Simulation summary

HSE06 on r2SCAN+rVV10 geometries predicts that a zb-AlN supercell whose cation sublattice is 4.17% hafnium and whose anion sublattice is 4.17% carbon (stress-free, one quasi-random Al46Hf2C2N46 cell) (remark: this method missed its lab check) has a calculated band gap (counting any defect levels) of 3.64 eV.

HSE06 on r2SCAN+rVV10 geometries gives the AbC/AcB structure of antiparallel (AP) bilayer PtS2 (under a vertical pressure of 8 GPa, sites lettered from the bottom, anions in capitals) (remark: not checked against measurements) a calculated band gap of 1.51 eV.

HSE06 on r2SCAN+rVV10 geometries gives zinc blende Al0.67Sc0.33N with La on 2.08% of the cation sites (stress-free, one quasi-random Al31Sc16LaN48 cell) (remark: this method missed its lab check) a calculated band gap (counting any defect levels) of 3.58 eV.

DFT-HSE06 predicts that wurtzite-structure AlN with 16.7% of its cation sites occupied by Cr (stress-free, one quasi-random Al40Cr8N48 cell) (remark: this method missed its lab check) has a calculated band gap (counting any defect levels) of 1.74 eV.

r2SCAN+rVV10 gives wurtzite GaP, 180° domain wall, (11-20) wall plane (the armchair inversion boundary, at -3% biaxial strain across the polar axis) (remark: not checked against measurements; small changes of the gap are unreliable) a calculated band gap (of a single domain, on the supercell's k-mesh) of 1.61 eV, a calculated band gap (with the walls, on the supercell's k-mesh) of 1.66 eV, a valence band maximum referenced to the monodomain VBM of -0.03 eV and a conduction band edge relative to a single domain's of 0.02 eV.

DFT-HSE06 predicts that Cd-doped monoclinic Hf0.5Zr0.5O2 (P21/c) with Cd on 3.12% of cation sites and charge-compensating vacancies on 1.56% of O sites (stress-free, one quasi-random Zr16Hf15CdO63 cell) (remark: not checked against measurements) has a calculated band gap (counting any defect levels) of 5.21 eV.

HSE06 on r2SCAN+rVV10 geometries gives wurtzite-structure AlN with 33.3% of its cation sites occupied by Lu (stress-free, one quasi-random Al32Lu16N48 cell, uniform polarization reversal through the layered hexagonal structure) a calculated band gap (at the transition state) of 2.69 eV.

HSE06 on r2SCAN+rVV10 geometries predicts that wurtzite-structure GaN with 33.3% of its cation sites occupied by La ((0001) film at +3% biaxial strain, one quasi-random Ga32La16N48 cell) (remark: this method missed its lab check) has a calculated band gap (counting any defect levels) of 2.24 eV.

HSE06 on r2SCAN+rVV10 geometries gives Er-doped, O-deficient tetragonal Hf0.5Zr0.5O2 (P42/nmc) with Er on 6.25% of cation sites and compensating vacancies on 1.56% of O sites (clamped to the polar phase's (111) plane at 0% biaxial strain, in its own lowest orientation, one quasi-random Hf15Zr15Er2O63 cell) (remark: not checked against measurements; 4f levels left out) a calculated band gap (counting any defect levels) of 5.80 eV.

HSE06 on r2SCAN+rVV10 geometries predicts that antipolar orthorhombic (Pbca) ZrO2 with Ce on 6.25% of the cation sites (stress-free, one quasi-random Zr30Ce2O64 cell) (remark: not checked against measurements) has a calculated band gap (counting any defect levels) of 4.13 eV.

HSE06 on r2SCAN+rVV10 geometries predicts that wurtzite-structure AlN containing 4.17 at.% magnesium and 2.08 at.% vanadium relative to total cations (stress-free, one quasi-random Al45Mg2VN48 cell, uniform polarization reversal through the layered hexagonal structure) has a calculated band gap (at the transition state) of 1.69 eV.

DFT (LDA) gives rocksalt-structured Al0.67Sc0.33N with substitutional Hf (12.5% of cation sites) and charge-compensating cation vacancies (4.17% of cation sites) (stress-free, one quasi-random Al24Sc16Hf6N48 cell) (remark: the same calculation in HSE06 missed its lab check) a calculated band gap (counting any defect levels) of 0.24 eV.

DFT-PBEsol gives monoclinic (P21/c) Hf0.5Zr0.5O2 with Sr on 3.12% of the cation sites and compensating vacancies on 1.56% of the O sites (clamped to the polar phase's (111) plane at +1% biaxial strain, in its own lowest orientation, one quasi-random Zr16Hf15SrO63 cell) (remark: not checked against measurements) a calculated band gap (counting any defect levels) of 3.60 eV.

HSE06 on r2SCAN+rVV10 geometries predicts that antipolar orthorhombic (Pbca) ZrO2 with Ge on 18.8% of the cation sites (stress-free, one quasi-random Zr26Ge6O64 cell) (remark: not checked against measurements) has a calculated band gap (counting any defect levels) of 4.79 eV.

DD-PBE0 on r2SCAN+rVV10 geometries gives perovskite-phase SrHfO3 with Ca occupying 6 of the Sr sites in 8 formula units (one quasi-random cell, stress-free, space group P21/m) (remark: not checked against measurements) a calculated band gap of 6.61 eV.

r2SCAN+rVV10 gives zinc blende GaN with Lu on 41.7% of the cation sites (stress-free, one quasi-random Ga28Lu20N48 cell) (remark: the same calculation in HSE06 missed its lab check) a calculated band gap (counting any defect levels) of 2.26 eV.

r2SCAN+rVV10 predicts that monoclinic (P21/c) ZrO2 with Al on 6.25% and Ga on 6.25% of cation sites and compensating vacancies on 3.12% of O sites (stress-free, one quasi-random Zr28Al2Ga2O62 cell) (remark: not checked against measurements) has a calculated band gap (counting any defect levels) of 4.14 eV.

DFT-r2SCAN predicts that Pr-doped monoclinic ZrO2 (P21/c) with Pr on 6.25% of cation sites and charge-compensating vacancies on 1.56% of O sites (stress-free, one quasi-random Zr30Pr2O63 cell) (remark: not checked against measurements; 4f levels left out) has a calculated band gap (counting any defect levels) of 3.92 eV.

HSE06 on r2SCAN+rVV10 geometries predicts that polar orthorhombic (Pca21) ZrO2 with Ti on 6.25% of the cation sites ((111) film at -2% biaxial strain, one quasi-random Zr30Ti2O64 cell, uniform polarization reversal through the tetragonal structure) has a calculated band gap (at the transition state) of 4.80 eV.

HSE06 on r2SCAN+rVV10 geometries gives Mg-Si co-doped h-BN-like GaN (25% Mg, 25% Si of cation sites), constrained to be planar (stress-free, one quasi-random Ga24Mg12Si12N48 cell) (remark: this method missed its lab check) a calculated band gap (counting any defect levels) of 2.81 eV.

HSE06 on r2SCAN+rVV10 geometries gives wurtzite Al0.75Sc0.25N with Ge on 18.8% of the cation sites and compensating vacancies on 6.25% of the cation sites (stress-free, one quasi-random Al24Sc12Ge9N48 cell, lowest unconstrained path found for polarization reversal in 48 formula units) a calculated band gap (at the transition state) of 3.53 eV.

DFT-PBEsol predicts that wurtzite AlN with Mg on 2.08% of the cation sites and O on 2.08% of the anion sites (stress-free, one quasi-random Al47MgN47O cell) (remark: the same calculation in HSE06 missed its lab check) has a calculated band gap (counting any defect levels) of 3.94 eV.

DD-PBE0 on r2SCAN+rVV10 geometries gives RP-phase Sr3Ti2O7 with 2 Pb_Sr per 2 f.u. (lowest arrangement found, stress-free, space group P-1) (remark: not checked against measurements) a calculated band gap of 2.92 eV.

HSE06 on r2SCAN+rVV10 geometries gives orthorhombic Pca2_1 ZrO2:Y (6.25% of cation sites) with compensating vacancies on 1.56% and additional uncompensated vacancies on 3.12% of the O sites (stress-free, one quasi-random Zr30Y2O61 cell, uniform polarization reversal through the tetragonal structure) a calculated band gap (at the transition state) of 1.64 eV.

DFT (LDA) gives wurtzite-structure AlN with 16.7% of its cation sites occupied by B ((0001) film at -1% biaxial strain, one quasi-random Al40B8N48 cell) (remark: the same calculation in HSE06 missed its lab check) a calculated band gap (counting any defect levels) of 4.63 eV.

HSE06 on r2SCAN+rVV10 geometries gives Y–Si co-doped polar o-phase HfO2 (Pca2_1) with Y on 6.25% and Si on 3.12% of cation sites, compensated by vacancies on 1.56% of O sites (stress-free, one quasi-random Hf29Y2SiO63 cell, lowest unconstrained path found for polarization reversal in 32 formula units) (remark: the saddle is unconfirmed) a calculated band gap (at the transition state) of 6.03 eV.

DFT-PBEsol predicts that r-TiO2 (rutile phase) ((111) film clamped to the lattice of RuO2, space group Cm) (remark: not checked against measurements; its symmetry isn't settled) has a calculated band gap of 1.91 eV.

HSE06 on r2SCAN+rVV10 geometries predicts that Pca2₁ HfO2 with 3.12% Ca on cation sites, compensated by vacancies on 1.56% of O sites (clamped to the polar phase's (001) plane at +3% biaxial strain, in its own lowest orientation, one quasi-random Hf31CaO63 cell) (remark: not checked against measurements) has a calculated band gap (counting any defect levels) of 5.29 eV.

HSE06 on r2SCAN+rVV10 geometries predicts that wurtzite-structure AlN containing 8.33 at.% calcium and 8.33 at.% silicon relative to total cations ((0001) film at +1% biaxial strain, one quasi-random Al40Ca4Si4N48 cell, lowest unconstrained path found for polarization reversal in 48 formula units) has a calculated band gap (at the transition state) of 4.12 eV.

DFT-r2SCAN predicts that wurtzite-structure AlN containing 16.7 at.% calcium and 16.7 at.% zirconium relative to total cations ((0001) film at 0% biaxial strain, one quasi-random Al32Ca8Zr8N48 cell) (remark: the same calculation in HSE06 missed its lab check) has a calculated band gap (counting any defect levels) of 1.93 eV.

DFT-PBEsol predicts that Gd-doped rocksalt Al0.83Sc0.17N with 12.5% of the cation sites substituted (stress-free, one quasi-random Al34Sc8Gd6N48 cell) (remark: the same calculation in HSE06 missed its lab check; 4f levels left out) has a calculated band gap (counting any defect levels) of 1.08 eV.

DFT-r2SCAN predicts that wurtzite-structure Al0.75Sc0.25N with 16.7% of its cation sites occupied by In (stress-free, one quasi-random Al28Sc12In8N48 cell) (remark: the same calculation in HSE06 missed its lab check) has a calculated band gap (counting any defect levels) of 3.22 eV.